DFT results

| Compound | Space group | System | Theory | Volume [Å³ per atom] |
|---|---|---|---|---|
| orthorhombic ordered Sn<sub>0.5</sub>Ge<sub>0.5</sub> | Pmma | ε_[100] = +1.6%, uniaxial | PET-OMAD-S (machine-learned potential) | 29 |
| orthorhombic CoNi<sub>4</sub>Y | Cmmm | - | GGA-PBE | 14 |